Computed values

## α-cristobalite SiO2(101) with 4.9 single silanols per nm², band of the symmetric C-H stretch of CH2 bonded to two C (mixed with the C-H stretch of CH2 bonded to two C; one mode per cell) at the reacting site after the step O-H* + Ir(MeCp)(chd) → O-Ir(chd)* + MeCpH (chd = 1,3-cyclohexadiene), 1.6 nm² cell
r²SCAN+rVV10 results
remark: the product may have lower forms
d_avg of the bonds involved in the stretching mode: 1.097 Å
longitudinal Cartesian force constant between the bonded atoms: 28.6 eV/Å²
relative weight of the specified vibration in the band: 63 %

## amorphous Si3N4 with 4.3 NH2 and 4.3 NH per nm², band of the symmetric N-H stretch of weakly hydrogen-bonded NH2 bonded to Si (one mode per cell) at the reacting site after the step N-H* + SiMe3(NMe2) → N-SiMe3* + HNMe2, 1.2 nm² cell
r²SCAN+rVV10 results
remark: one small patch, and a learned potential made the glass; the product may have lower forms
d_avg of the bonds involved in the stretching mode: 1.018 Å
longitudinal Cartesian force constant between the bonded atoms: 39.7 eV/Å²
HB length (H...N): 2.48 Å

## otherwise H-terminated Si(110), band of the Si-H stretch of SiH bonded to Ge and two Si (one mode per cell) beside the reacting site before the step AsH3(g) → AsH2* + H* (at two bonded surface atoms (bare Ge and bare Ge)), 1.3 nm² cell
rev-vdW-DF2 results
d_avg of the bonds involved in the stretching mode: 1.511 Å